crystal  symmetry  system  method  result
orthorhombic LaLuS3 (lanthanum lutetium sulfide)  Cmcm, orthorhombic  -  DFT-PBEsol  mh* (harmonic average over directions) 0.517 m_0; G_Hill 39.23 GPa; VRH-averaged elastic modulus E 101.3 GPa; Voigt-Reuss-Hill Poisson ratio ν_VRH 0.291; polycrystalline longitudinal sound velocity 4.713 km/s
Sc8Zr2ZnHg  I4/mmm  +2% uniaxial strain along [110], other dimensions held  DFT-PBEsol  density of states within about 0.4 eV of the Fermi energy 1.375 states/eV per atom; E(ε) − E(0) 3.068 meV/atom; longitudinal stress in uniaxial tension (+) or compression (−) 2.112 GPa